Computed values

DFT-r2SCAN predicts that the point defect C_i in m-HfO2 (N↑ − N↓ equivalent to 0 μB at q = +4 and 1 μB at q = +3, higher-lying local minimum at q = +3) (remark: one charge is never the lowest (negative U); the host also self-traps holes; from an extrapolated curve; such barriers missed their lab check, and real ones can be far lower) has a Marcus activation energy for hole capture by the defect in charge state +3 of 1.86 eV.
DFT-HSE06 gives the C_i–Ga_Si center in Si (N↑ − N↓ equivalent to 0 μB at q = +1 and 1 μB at q = 0, higher-lying local minimum at q = 0) (remark: it has rearranged away from the named sites; other motions may carry the capture; one vibration describes it poorly; from an extrapolated curve; such barriers missed their lab check, and real ones can be far lower) a Marcus activation energy for hole capture by the defect in charge state 0 of 0.15 eV.
DFT-HSE06 gives the V_Si–B_Si center in 4H-SiC (hh configuration (hexagonal Si site + hexagonal Si site), total magnetic moment 1 μB for q = 0 and 0 μB for q = -1) (remark: the same atoms are lower as another defect; may be a broken-symmetry spin state; the spin is unsure; such barriers missed their lab check, and real ones can be far lower) a Marcus-theory energy barrier to electron capture, initial charge 0 of 1.12 eV and a Marcus activation energy for hole capture by the defect in charge state -1 of 0.11 eV.